Simulation summary

amorphous In-Zn oxide (In:Zn = 1:1), Zn atom (bonded to 4 O; 2.70 Å from the defect) at interstitial H (charge -1; as H on metal; nearest metals Zn at 1.6 Å, In at 2.0 Å, In at 2.7 Å, Zn at 2.7 Å and Zn at 2.8 Å) by LAK on r2SCAN geometries (remark: such values missed their lab check; a learned potential made the glass; usually not the lowest form at this charge; includes a lasting rearrangement of the glass) => ⁶⁷Zn C_Q 33.5 MHz
CuAu-I ordered InGaAs2, As-site C paired with As-site C (C_As–C_As), In and Ga in alternate (001) planes (the real alloy is mostly random), charge +2, C1 symmetry, local vibrational mode: the highest of 4 found about its light atoms, mainly a stretch of C-C by r²SCAN => ¹²C→¹³C isotope shift of the harmonic frequency with both defect C atoms substituted -74.5 cm⁻¹
amorphous Ga-Zn-O with Ga:Zn = 1:1, O atom (bonded to 2 Ga and 1 Zn; 2.87 Å from the defect) at interstitial H (charge +1; as a hydroxyl; nearest metals Ga at 2.4 Å, Zn at 2.4 Å, Ga at 3.0 Å, Zn at 3.1 Å and Zn at 3.5 Å) by LAK on r2SCAN geometries (remark: such values missed their lab check; a learned potential made the glass) => ¹⁷O QCC (C_Q) 4.90 MHz
individual Ge atom on the (111) surface of Ag by PBEsol (remark: the same calculation in r2SCAN+rVV10 missed its lab check on barriers) => minimum activation energy for surface diffusion by hopping 0.090 eV, activation energy for adatom exchange with a surface atom 0.816 eV